{"formula": "ClH₂Ho", "sg": "R3̄m, no. 166", "xc": "HSE06", "remark": "4f levels left out", "theoretical direct band gap [eV]": 2.70, "theoretical band-gap energy (incl. SOC) [eV]": 2.44}
{"formula": "intermetallic W₁₁Al₄", "sg": "P4₂/mnm, no. 136", "xc": "r2SCAN", "K_0 [GPa]": 264}
{"formula": "intermetallic AgAu₅Al(001) surface", "sg": "P4/mmm, no. 123", "xc": "r2SCAN", "surface formation energy [J m⁻²]": 1.0}
{"formula": "zirconium nickel silicide ZrNi₂Si₂", "sg": "I4/mmm, no. 139", "case": "ion: H, by: interstitial, directions: 1", "xc": "a learned potential (on structures that it relaxed and DFT didn't)", "hydrogen interstitial migration energy along the most favorable pathway (machine-learning potential) [eV]": 0.41}
{"formula": "Ga₄Sb₂SnTe", "sg": "I4̄2m, no. 121", "xc": "the study of doping limits (r²SCAN, against HSE06's band edges)", "depth of the n-type pinning level below the bottom of the conduction band [eV]": 0.365, "p-type Fermi-level pinning energy above the valence-band maximum [eV]": 0.10}
{"formula": "intermetallic SrGaSn", "sg": "P6₃/mmc, no. 194", "xc": "r²SCAN+rVV10", "density [g/cm³]": 5.45, "energy relative to competing phases [meV atom⁻¹]": -20, "atomisation energy per atom [eV/atom]": 3.45, "total DOS at the Fermi energy [per eV per atom]": 0.16}
{"formula": "Sc4As3Te", "sg": "Cmmm", "case": "(201) surface", "xc": "r2SCAN", "surface formation energy [J m⁻²]": 0.6}
{"formula": "HfSn2", "sg": "P6222", "xc": "r²SCAN+rVV10", "density [g/cm³]": 10.47, "energy relative to competing phases [meV atom⁻¹]": -36, "atomisation energy per atom [eV/atom]": 4.86, "total DOS at the Fermi energy [per eV per atom]": 0.38}